First-principles data

compound  system  method  remark  result
threefold-coordinated Ge atom with three O neighbors and a dangling bond in the vicinity of the nitrided-GeO2/Ge(001) interface  5.1 angstroms inside the GeO2 (amorphous) from interface 1  HISS  one site in one model; the same calculation in HSE06 missed its lab check  (0/-1) charge transition level above the Ge VBM 0.71 eV
V_O defect in the interface region of Al2O3 on Ge(001)  in amorphous Al2O3, 1.4 Å from interface 1 (Al2O3 on the top Ge(001) surface), site bonded to 1 Al and 1 Ge  HISS  one site in one model; one charge is only metastable; includes a wider rearrangement of the stack; the carrier is trapped on other atoms nearby; the same calculation in HSE06 missed its lab check  (+1/0) charge transition level above the Ge VBM -0.14 eV